Computed values

| formula | symmetry | case | method | remark | result |
|---|---|---|---|---|---|
| α-Al2O3 (0001) (hydroxylated, bridging OH: 15.3 nm⁻²) | - | Cl atom (bonded to Al; accepting 2 H bonds from O; one of 3 alike) of intact adsorbed AlCl3, coverage 0.73 × 10¹⁴ cm⁻² | PBEsol ΔSCF on r2SCAN+rVV10 geometries | not checked against measurements | core-level Cl 2p3/2 binding-energy shift (relative to Cl bonded to Al in gaseous AlCl3) -2.70 eV |
| P21/c monoclinic phase of ZrO2 with La dopants on 6.25% of cation sites and Nb co-dopants on 6.25% | - | Zr28La2Nb2O64 SQS supercell, one configuration, matched to the polar phase's (001) plane at +2% biaxial strain, own lowest-energy orientation | r2SCAN meta-GGA | not checked against measurements | shortest edge of the pseudocubic cell 5.191 Å; middle edge of the pseudocubic cell 5.211 Å; longest edge of the pseudocubic cell 5.418 Å |
| In-Ga-Zn oxide (amorphous, 1:1:4 metal atomic ratio) | - | In atom (bonded to 5 O; 3.93 Å from the defect) at interstitial H (charge -1; as H on metal; nearest metals Ga at 1.6 Å, Zn at 2.6 Å, Zn at 2.9 Å, Zn at 3.0 Å and Zn at 3.0 Å) | r2SCAN meta-GGA | not checked against measurements; a learned potential made the glass; usually not the lowest form at this charge; without the cell's charged background, about 0.2 eV higher per unit of positive charge; with the core hole its sign may differ | initial-state In 1s binding-energy shift (relative to its element's mean in the defect-free film) 0.05 eV; initial-state In 1s binding-energy shift (relative to the same atom without the defect) 0.06 eV |
| hydroxylated (-111)-oriented monoclinic HfO2 surface with 2.3 × 10¹⁴ terminal OH, 2.3 × 10¹⁴ bridging OH and 2.3 × 10¹⁴ H2O per cm² | - | band of the Hf-O stretch of OH bonded to Hf (3 modes per cell), 1.3 nm² surface cell | DFT (PBEsol) | not checked against measurements; less sure, as it couples to atoms that were held; rough, from few k-points | infrared intensity (per cell, summed over both in-plane directions) 23 km/mol |
| acetone adsorbed on α-cristobalite SiO2(101) with 2.4 OSiMe3 and 2.4 OH per nm² | - | coverage 0.61 per nm², reacted: C4H9O (with CH3 from the surface, on Si) | HSE06-D3//r2SCAN+rVV10 | not checked against measurements; one of several forms of this termination; other products may be lower | reactive adsorption energy from the gas (negative if exothermic) -1.72 eV |
| beta-Ga2O3 | C2/m | Te on O's site, on the O site with 3 Ga neighbours at a mean 1.91 Å, net spin 0 μB at charge +2 and 1 μB at charge +1 | HSE06 hybrid DFT | one charge is never the lowest (negative U) | transition level above valence band (+2/+1) 2.31 eV; transition level below conduction band (+2/+1) 1.90 eV |
| reaction Ta(CH3O)5(g) + Si2H6(g) → TaSi2(s) + 5 CO(g) + 21/2 H2(g) | - | - | CCSD(T) with measured sublimation enthalpies and rev-vdW-DF2's formation energy of the solid | - | reaction enthalpy at 298 K 6.61 eV |
| otherwise H-covered Si(001)-2×1 | - | reaction GeH2(g) → GeH2* (addition to dangling bonds; the Ge atom bridges the two sites) at the two atoms of one dimer (bare Si and bare Si), 2.36 nm² cell | HSE06-D3(BJ)//r2SCAN+rVV10 with a ωB97M-V cluster correction | not checked against measurements | reaction energy (from the separated reactants to the product) -2.91 eV |
| the aqueous cleavage of the In-O bond of In(OH)F(H2O)-OIn(OH)2(H2O) (a cluster model of In2O3) by HCl | - | 3 further explicit waters, etchant at 1 mol/L, its parts already together, a path on which the metal first binds the new group | ωB97M-V/SMD//B3LYP-D4 | this method missed its lab check; includes the metal's uptake of water; the metal may hold too few waters; forms with a further bridge, which can be much lower, were left out | electronic energy of the reactant complex relative to the separated reactants -170.9 kJ/mol; electronic energy of the first transition state relative to the separated reactants (In-Cl forms) -126.9 kJ/mol; electronic energy of the intermediate relative to the separated reactants (with the bond whole and a new group other than water on the metal) -188.5 kJ/mol; electronic energy of the second transition state relative to the separated reactants (In-O breaks) -137.9 kJ/mol; electronic energy of the product complex relative to the separated reactants -148.3 kJ/mol |
| clean Rh(111) surface | - | O atom (bonded to S, and to Rh of the surface) of intact adsorbed SO2, coverage 1.01 × 10¹⁴ cm⁻² | r2SCAN ΔSCF on r2SCAN+rVV10 geometries | not checked against measurements | core-level O 1s binding-energy shift (relative to O bonded to S in gaseous SO2, after adding the adsorbate-free surface's work function) -4.60 eV; initial-state part of the O 1s shift (relative to O bonded to S in gaseous SO2, after adding the adsorbate-free surface's work function) -0.54 eV; final-state (screening) part of the O 1s shift (relative to O bonded to S in gaseous SO2, after adding the adsorbate-free surface's work function) -4.06 eV |
| gas-phase dissociative ionization e⁻ + Ir(dmae) → Ir + dmae⁺ (rearranged) + 2 e⁻ | - | dmae: 2-dimethylaminoethoxo | B2GP-PLYP-D3(BJ)//ωB97X-D3(BJ) | not checked against measurements | thermochemical threshold energy at 0 K 8.37 eV |
| zincblende GaAs | - | arsenic–gallium divacancy (V_As–V_Ga), charge state -1, total spin 1/2, point group approx. Cs | HSE06 hybrid DFT | this charge is never the stable one | net spin on all the As atoms 0.27 electrons; net spin on all the Ga atoms 0.73 electrons |
| the reaction SiN(CH3)2* + H* → HN(CH3)2* + Si* on Si-terminated tetragonal WSi2(112) | - | - | harmonic transition-state theory on RPBE//rev-vdW-DF2 | the saddle is only one stage's, and another may be higher; DFT didn't follow the whole path | log10 of the forward rate constant in s⁻¹ (200 °C, per site at unit coverages) 1.8; log10 of the forward rate constant in s⁻¹ (300 °C, per site at unit coverages) 3.8; log10 of the forward rate constant in s⁻¹ (400 °C, per site at unit coverages) 5.2; log10 of the backward rate constant in s⁻¹ (300 °C, per site at unit coverages) 3.5 |
| CuS2 | Pnnm | - | r2SCAN meta-GGA | not checked against measurements | share of the Fermi surface area (open sheets) 88 %; share of the Fermi surface area (closed hole pockets) 12 % |
| the gas-phase dissociative electron attachment e⁻ + GaCl(OMe) → Ga(OMe) + Cl⁻ | - | - | CCSD(T)//ωB97X-D3(BJ) | not checked against measurements | thermochemical threshold energy at 0 K -1.45 eV |
| single gas-phase pair of neutral Xe and Ba atoms | - | lowest-energy state found, zero impact parameter, as a function of c.m. collision energy | scalar-relativistic ωB97M-V | not checked against measurements | distance of closest approach (at 1 eV) 2.902 Å; distance of closest approach (at 3 eV) 2.535 Å; distance of closest approach (at 10 eV) 2.142 Å; distance of closest approach (at 30 eV) 1.785 Å; distance of closest approach (at 100 eV) 1.387 Å; distance of closest approach (at 300 eV) 1.048 Å |